According to PBEsol ΔSCF on r2SCAN+rVV10 geometries, a surface Zn atom (bonded to 4 O; 2.5 Å below the adsorbate-free surface's top heavy atom) beside reacted ClF3 (split into ClF2O (with O from the slab, on In) and F (on In)) on InGaZnO₄ (amorphous, 6.9 surface OH per nm²) (surface concentration Γ = 0.86 nm⁻²) (remark: its lab check passed, but had no case like this; one small patch, and a learned potential made the glass; the surface is metastable, as it has a lower form; its calibration, in a metal, may not carry over; other products may be lower) has a core-level Zn 2p3/2 binding energy (from the vacuum level of the adsorbate-free surface, calibrated to one measured line) of 1026.05 eV.

At the r2SCAN ΔSCF on r2SCAN+rVV10 geometries level, a surface Zn atom (bonded to 4 O; 1.2 Å below the adsorbate-free surface's top heavy atom; one of 4 alike) beside reacted SiMe3Cl (split into C3H9Si (on O) and Cl (on Zn)) on hydroxyl-covered wurtzite-type ZnO(0001) bearing 5.6 bridge-bonded OH groups per square nanometer (surface concentration Γ = 0.92 nm⁻²) (remark: its lab check passed, but had no case like this; the slab has an unscreened polarization field; the slab's own field lowers the top's lines by roughly 0.2 eV against the substrate's; its calibration, in a metal, may not carry over; other products may be lower) shows a core-level Zn 2p3/2 binding energy (from the vacuum level of the adsorbate-free surface, calibrated to one measured line) of 1024.50 eV.